{"compound": "Ge1 O8 Zr3", "space_group": "I-42m, #121", "method": "r2SCAN meta-GGA", "largest coupling of a longitudinal thickness vibration [%]": 6.1, "largest longitudinal piezoelectric strain coefficient [pC/N]": 31.8, "largest longitudinal piezoelectric stress coefficient [C/m²]": 1.96, "largest transverse coefficient e31,f of a clamped film [C/m²]": 3.99, "largest longitudinal piezoelectric voltage coefficient [mV m/N]": 104.7, "largest harvesting figure e31,f²/ε [GPa]": 56.8}
{"compound": "Au1 Na4 O1(010)", "space_group": "Cmcm, #63", "method": "r2SCAN+rVV10", "surface energy [J/m2]": 0.29}
{"compound": "Hf2 O9 Ta2", "space_group": "C2/c, #15", "system": "temperature: 300, grain: 20", "method": "Boltzmann equation in the hybrid HSE06", "mean lattice thermal conductivity at 300 K by the Boltzmann equation in HSE06 [W/(m K)]": 7.44, "lattice thermal conductivity in its worst direction at 300 K by the Boltzmann equation in HSE06 [W/(m K)]": 5.77, "ratio of the best direction's lattice thermal conductivity to the worst's at 300 K by the Boltzmann equation in HSE06": 1.59, "mean width of the phonons, as a share of their frequency, at 300 K by the Boltzmann equation in HSE06 [%]": 1.70, "share of the lattice thermal conductivity that is tunnelling between modes at 300 K by the Boltzmann equation in HSE06 [%]": 7.00, "mean lattice thermal conductivity in HSE06 at 300 K in grains of 20 nm [W/(m K)]": 3.2}
{"compound": "O9 Ta3 Y1", "space_group": "P2_1/m, #11", "method": "r2SCAN meta-GGA", "lattice thermal conductivity along a at 300 K by the Boltzmann equation in r2SCAN [W/(m K)]": 4.58, "lattice thermal conductivity along b at 300 K by the Boltzmann equation in r2SCAN [W/(m K)]": 8.20, "lattice thermal conductivity along c at 300 K by the Boltzmann equation in r2SCAN [W/(m K)]": 4.84, "free path beyond which half of the heat is carried at 300 K by the Boltzmann equation in r2SCAN [nm]": 20.8, "mean lattice thermal conductivity with one isotope of each element at 300 K by the Boltzmann equation in r2SCAN [W/(m K)]": 5.87, "share of the heat-carrying phonons' scattering that is by four-phonon collisions at 300 K by the Boltzmann equation in r2SCAN [%]": 6.1}
{"compound": "AlSiO2N", "space_group": "Cc", "method": "HSE06 hybrid DFT", "computed least direct gap [eV]": 6.06}
{"compound": "Au1 Ga9 Hf1 Pt8 Ta8", "space_group": "P3m1, #156", "system": "temperature: 300", "method": "Boltzmann equation in PET-MAD, on a structure that the potential relaxed and DFT didn't", "mean lattice thermal conductivity at 300 K by the Boltzmann equation in a learned potential [W/(m K)]": 13.34, "lattice thermal conductivity in its best direction at 300 K by the Boltzmann equation in a learned potential [W/(m K)]": 14.70, "lattice thermal conductivity in its worst direction at 300 K by the Boltzmann equation in a learned potential [W/(m K)]": 10.63, "ratio of the best direction's lattice thermal conductivity to the worst's at 300 K by the Boltzmann equation in a learned potential": 1.38, "mean lattice thermal conductivity with one isotope of each element at 300 K by the Boltzmann equation in a learned potential [W/(m K)]": 13.41, "mean width of the phonons, as a share of their frequency, at 300 K by the Boltzmann equation in a learned potential [%]": 0.46}
{"compound": "Ag1 B2 Cu1 Se4", "space_group": "P222_1, #17", "method": "r2SCAN meta-GGA", "lattice thermal conductivity along a at 300 K by the Boltzmann equation in r2SCAN [W/(m K)]": 0.94, "lattice thermal conductivity along b at 300 K by the Boltzmann equation in r2SCAN [W/(m K)]": 0.90, "lattice thermal conductivity along c at 300 K by the Boltzmann equation in r2SCAN [W/(m K)]": 1.02, "free path beyond which half of the heat is carried at 300 K by the Boltzmann equation in r2SCAN [nm]": 14.5, "mean lattice thermal conductivity with one isotope of each element at 300 K by the Boltzmann equation in r2SCAN [W/(m K)]": 0.98, "share of the heat-carrying phonons' scattering that is by four-phonon collisions at 300 K by the Boltzmann equation in r2SCAN [%]": 18.2}
{"compound": "B2 Mo3", "space_group": "P4/mbm, #127", "method": "r2SCAN meta-GGA", "formation energy [eV/atom]": -0.40}